We ran r2SCAN+rVV10 on a C atom (bonded to 3 H and C) of intact adsorbed BuSH on dried amorphous SiO2, with strained, exposed Si and 1.4 free OH per nm² (coverage 0.69 per nm²) (remark: one small patch, and a learned potential made the glass; the surface is metastable, as it has a lower form) and found that its bond distance R(C–H) is 1.09 Å, its d(C–C) is 1.52 Å and its height above the topmost non-hydrogen atom of the adsorbate-free surface is -0.1 Å.